[r2SCAN meta-GGA] tetragonal Y5GaS4(100) surface (#87): specific surface energy = 0.96 J m-2
[r2SCAN+U] Rb2Fe2SnSi5O16 (P1): shear modulus of elasticity = 19 GPa, Young's modulus (Y) = 52 GPa
[r2SCAN+rVV10] orthorhombic LiAl2O2N (#36): calculated minimum direct band gap = 4.53 eV
[RPBE] tetragonal LaPd5Si(112) surface (#123): ΔE_O (RPBE) = 0.02 eV, energy of adsorption of CO (GGA-RPBE) = -1.27 eV, DFT-RPBE adsorption energy of atomic oxygen minus that of CO = 1.29 eV
[HSE06 hybrid DFT] tetragonal AlSiAsO6 (#102): calculated energy gap = 4.74 eV
[HSE06 hybrid DFT] pseudobrookite Ga2TiO5: calculated minimum direct band gap = 4.78 eV, calculated Eg^SOC = 4.68 eV, calculated density = 5.02 g/cc, decomposition energy ΔEd (compound minus competing phases) = 40 meV/atom
[HSE06 hybrid DFT] tetragonal Ag2CuTaTe4 (#111): calculated minimum direct band gap = 2.26 eV
[DFT (PBEsol)] trigonal Ca20PbHgSn6As6Se18 (#162): E_f = -1.50 eV per atom